Calculated properties

Al₂SeS (P2/m, #10)
functional: r2SCAN
electron band mass: 1.18 mₑ

BaSr₂Lu₄O₉ (R3, #146)
functional: r2SCAN
electron band mass: 0.43 mₑ